Simulation summary

Within DFT (PBEsol), a tantalum adatom on tungsten (100) (remark: the same calculation in r2SCAN+rVV10 missed its lab check on metal adatoms) is found to have an adsorption energy from the free atom (negative if bound) of -9.047 eV. Within r2SCAN+rVV10, a tantalum adatom on rhodium (110) (remark: this method missed its lab check on metal adatoms; the adatom is metastable, as it's lower once it enters or rearranges the surface; the slab's magnetism may be an artefact) is found to have an adsorption energy from the free atom (negative if bound) of -8.755 eV. a single Ir adatom on monolayer h-BN under 1.5% of biaxial tension was studied in rev-vdW-DF2 (remark: the same calculation in r2SCAN+rVV10 missed its lab check on metal adatoms; functionals disagree on its spin), where its adsorption energy from the free atom (negative if bound) equals -1.415 eV. Within RPBE, one ruthenium adatom on a 1×1 commensurate silver overlayer two atomic layers thick on Pt(111) (remark: the same calculation in r2SCAN+rVV10 missed its lab check on metal adatoms; the added element's arrangement is assumed) is found to have an adsorption energy from the free atom (negative if bound) of -2.000 eV. Within RPBE, a chromium adatom on aluminum (111) (remark: the same calculation in r2SCAN+rVV10 missed its lab check on metal adatoms) is found to have an adsorption energy from the free atom (negative if bound) of -1.780 eV. Within HSE06+D3(BJ)//r2SCAN+rVV10, a lone Cl ad-atom directly on GaN(10-10), with no layer in between (remark: not checked against measurements) is found to have an adsorption energy from the free atom (negative if bound) of -2.861 eV. a single W adatom on Cu(100) with Ni in a quarter of its top layer was studied in r2SCAN+rVV10 (remark: this method missed its lab check on metal adatoms; functionals disagree on its spin; the added element's arrangement is assumed), where its adsorption energy from the free atom (negative if bound) equals -4.150 eV. Within r2SCAN+rVV10, a single cobalt adatom on Mo(110) whose surface layer is a quarter Zn (remark: this method missed its lab check on metal adatoms; the added element's arrangement is assumed) is found to have an adsorption energy from the free atom (negative if bound) of -4.098 eV.